Simulation summary

Cu2ZnSiSe2Te2 (C2), B(Si) defect, 1 in 4 / DFT (LDA) (remark: doubtful: it includes the strain energy of another functional's geometry) / energy of substitution: 0.96 eV
CaGaI3 (110) surface (C2/m), 6.5 Å film / DFT (LDA) / computed bandgap: 3.00 eV
δ-Al3Ni2 (P-3m1), Ge(Ni) defect, 1 in 12 / DFT-r2SCAN / lattice constant a: 4.044 Å / unit-cell edge length c: 4.870 Å / average distance from the dopant site to its 11 nearest neighbors: 2.633 Å / relative change in mean atomic volume: 2.063 %
RhNi3 (111) surface (Pm-3m), 6.2 Å film / DFT-r2SCAN (remark: doubtful: it includes the strain energy of another functional's geometry) / E_surf: 1.94 J/m²
Pd6AgSb (P4/mmm) / r2SCAN+SOC / density of states N(E) averaged over approximately EF ± 0.4 eV: 0.723 states/eV per atom
ZrCo2Al (110) surface (Fm-3m), 4.2 Å film / DFT (LDA) / density of states N(E) averaged over approximately EF ± 0.2 eV: 0.648 states/eV per atom / largest on-site spin moment: 0.000 μB
Ca3Mg2In2 (Immm), (001) surface, 10.5 Å film / DFT-r2SCAN / avg. NN distance rNN: 3.122 Å / height difference between the highest and lowest nuclei in the film: 8.296 Å / separation of the closest pair of atoms: 2.938 Å
Hf2N2Se (11-20) surface (P63/mmc), 5.4 Å film / DFT-HSE06 / computed minimum direct energy gap: 2.270 eV
ReOF2 (C2/m) / DFT (LDA) / density of states N(E) averaged over approximately EF ± 0.2 eV: 0.212 states/eV per atom
Cr2Co5NiS8 (I-4m2) / DFT-r2SCAN / heat of formation: -0.46 eV atom⁻¹
ScSbO4 (Cmmm) / DFT-r2SCAN / Hill shear modulus: 100.2 GPa / VRH-averaged elastic modulus E: 256.1 GPa / Poisson's ratio νH in the Hill approximation: 0.279 / longitudinal wave speed cL in a polycrystal: 7.785 km s⁻¹ / transverse wave speed cT in a polycrystalline solid: 4.314 km s⁻¹ / Debye characteristic temperature from elastic data: 627.3 K
Pd2AgSn4 (R-3m), As substituting for Sn (10-fold site), 1 in 16 / DFT-HSE06 / density of states N(E) averaged over approximately EF ± 0.4 eV: 0.327 states/eV per atom
LiH2OCl (Pmma), S(Cl) defect, 1 in 8 / DFT-r2SCAN / energy of substitution: 3.21 eV
Sc4AsTe2Se2 (C2/m) / WC (remark: doubtful: it includes the strain energy of another functional's geometry) / heat of formation: -1.40 eV atom⁻¹
Co5Te6 (10-11) surface (R-3), 16.2 Å film / DFT-r2SCAN / density of states N(E) averaged over approximately EF ± 0.2 eV: 0.729 states/eV per atom
HfZr2TiN4 (010) surface (C2/m), 7.9 Å film / DFT-r2SCAN / density of states N(E) averaged over approximately EF ± 0.2 eV: 0.449 states/eV per atom
TiCuAl (P-6m2), neutral V(Ti) defect, 36-atom cell / SOGGA11 / density of states N(E) averaged over approximately EF ± 0.4 eV: 0.777 states/eV per atom
Y5Si3 (P63/mcm), Na(Si) defect, 1 in 12 / DFT-r2SCAN / density of states N(E) averaged over approximately EF ± 0.4 eV: 0.662 states/eV per atom
Rb2PdP2 (Cmcm), neutral P(i) defect, 30-atom cell, from the pure elements / DFT (LDA) (remark: doubtful: it includes the strain energy of another functional's geometry) / formation energy E_f: 0.10 eV
V5Mo7 (C2/m) / DFT-r2SCAN / density of states N(E) averaged over approximately EF ± 0.4 eV: 0.679 states/eV per atom
Ta6W5Mo (Immm) / DFT-HSE06 (remark: doubtful: it includes the strain energy of another functional's geometry) / heat of formation: -0.11 eV atom⁻¹
Zr2Ti3CrN6 (Amm2), neutral V(Ti) defect (site 3 of 3), 24-atom cell, from the pure elements / DFT-PBEsol / formation energy E_f: 3.61 eV
strontium sulfide, (001) slab, about 15 Å thick, with Cd for the outermost Sr / HSEsol / computed bandgap: 1.19 eV
Hf2CrN3 (Immm) / N12 (remark: doubtful: it includes the strain energy of another functional's geometry) / heat of formation: -1.22 eV atom⁻¹
Hf6Co4Cu5Au (Amm2) / PET-OMat-S (machine-learned potential) / Hill shear modulus: 50.85 GPa / VRH-averaged elastic modulus E: 136.0 GPa / ω_max(Γ) of the simulation cell: 218.6 cm-1 / formation energy referenced to the P-62m phases of Hf3Co2Au3 and Hf3Co2Cu3: -2.654 meV per atom / Poisson's ratio νH in the Hill approximation: 0.338 / longitudinal wave speed cL in a polycrystal: 4.155 km s⁻¹
Cs2NaCrF6 (110) surface (Fm-3m), 6.1 Å film / DFT-HSE06 / avg. NN distance rNN: 2.129 Å / height difference between the highest and lowest nuclei in the film: 5.352 Å / separation of the closest pair of atoms: 1.867 Å
YMn2Si2 (I4/mmm) / optB86b-vdW / net magnetic moment μ: 0.67 μB/atom
In12Se3S (R-3m) / PET-OMat-S (machine-learned potential) / heat of formation: -0.20 eV atom⁻¹
Ag5Al3 (Cm), neutral H(i) defect, 32-atom cell / HISS / density of states N(E) averaged over approximately EF ± 0.4 eV: 0.174 states/eV per atom
Fe3Pd13 (Amm2), Pt(Pd) defect (site 3 of 7), 1 in 26 / r2SCAN+rVV10 (remark: doubtful: it includes the strain energy of another functional's geometry) / energy of substitution: -0.10 eV
LaPtPdGa2 (100) surface (P4/nmm), 4.3 Å film / DFT-PBEsol / E_surf: 1.21 J/m²
MgCdS2 (Pmc21), (010) surface, 21.1 Å film / DFT-PBEsol / ionization potential (IP): 6.43 eV